A 2D slab of Sb₂S₃ in P2₁/m (2 layers) was studied in r2SCAN+D3(BJ), where its conduction band minimum below the vacuum level equals 3.95 eV.
Within SevenNet-l3i5 (machine-learned potential), indium substituting for zinc (next to 2 Cu and 10 Zn) in CuZn₈ in I4/mmm (1 in 24) is found to have a ΔE_sub of 0.57 eV.
AuGa (11-20) in P6₃/mmc (5.8 Å film) was studied in hybrid DFT (HSE06), where its workfunction equals 4.33 eV.
Germanium substituting for indium (next to 1 As and 3 P) in In₂Ga₄PAs₅ in P3m1 (1 in 8) was studied in DFT-PBEsol (remark: doubtful), where its ΔE_sub equals 0.81 eV.
Within DFT (LDA), the (11-20) surface of Co4Pd2Ni in R3m (6.4 Å film) is found to have a net magnetic moment μ of 1.20 μB/atom.
Within DFT (r2SCAN), a neutral hafnium antisite on the niobium site in HfNbRh₆ in P4/mmm (32-atom cell) is found to have a density of states N(E) averaged over approximately E_F ± 0.4 eV of 0.720 states/eV per atom.
Within DFT-PBEsol, germanium substituting for arsenic (site 4 of 7) in In₆GaAs₇ in R3m (4.76% Ge) is found to have a calculated electronic gap between occupied and empty levels of 0.000 eV.
Within DFT (r2SCAN), Ba₂SrPd in Immm is found to have a ΔH_f of -0.37 eV per atom.
AuPS₂ in Pm was studied in HSE06+D3, where its lattice parameter a equals 5.495 Å, its cell parameter along the b axis equals 3.215 Å, its c lattice constant equals 5.540 Å, its density ρ equals 5.276 g/cm3, its average distance from each atom to its closest neighbor equals 2.102 Å and its lattice parameter β (conventional cell) equals 110.1 degrees.
Within r2SCAN+SOC, PtTa₂S₄Se₂ in C2/m is found to have a density of states N(E) averaged over approximately E_F ± 0.2 eV of 0.154 states/eV per atom.
A neutral vacant gold site (13-fold site) in Au₄CuGa₂ in Pbam (28-atom cell, from the pure elements) was studied in vdW-DF3-opt2 (remark: doubtful: it includes the strain energy of another functional's geometry), where its energy of formation equals 0.50 eV.
Zn substituting for Al in V6AlSn in Pm-3 (1 in 4) was studied in DFT-PBEsol, where its ΔE_sub equals 0.87 eV.